Simulation summary

* O2Pt in Pbcn, spin-unpolarized: r²SCAN density 11.72 g/cm³, cohesive energy 4.38 eV/atom; vs experiment: O2Pt (P-3m1): density 10.2 g/cm³
* Li2O6SiTe in R3: r²SCAN density 4.48 g/cm³, energy above competing phases 36 meV/atom, cohesive energy 4.76 eV/atom
* BiMnRhSe4 in C2/m: r2SCAN+rVV10 density 7.30 g/cm³, energy above competing phases 48 meV/atom, cohesive energy 3.80 eV/atom
* CuW in Pbcm: r²SCAN density 14.80 g/cm³, energy above competing phases 69 meV/atom, cohesive energy 5.86 eV/atom, states at Fermi level 0.35 per eV per atom
* Mo7Si3 in I4/mmm: r²SCAN density 8.39 g/cm³, energy above competing phases 325 meV/atom, cohesive energy 5.37 eV/atom, states at Fermi level 0.62 per eV per atom
* Cu2KNi2S3 in P4mm: r²SCAN density 4.74 g/cm³, cohesive energy 3.87 eV/atom, states at Fermi level 0.411 per eV per atom
* Co4CuC4 in P-3m1: r²SCAN density 6.40 g/cm³, energy above competing phases 38 meV/atom, cohesive energy 5.88 eV/atom, states at Fermi level 0.35 per eV per atom
* BSc3Sn4 in P-1: r²SCAN density 6.19 g/cm³, energy above competing phases 113 meV/atom, cohesive energy 4.41 eV/atom, states at Fermi level 0.66 per eV per atom